Calculated properties

Hf2CrN3 [Immm], (010) surface, 8.9 Å film
functional: WC
remark: doubtful: it includes the strain energy of another functional's geometry
surface energy γ: 1.38 J m-2

cubic CoMnNbHf [F-43m, No. 216], (110) surface plane, film thickness 8.7 Å
functional: r2SCAN
surface energy γ: 2.20 J m-2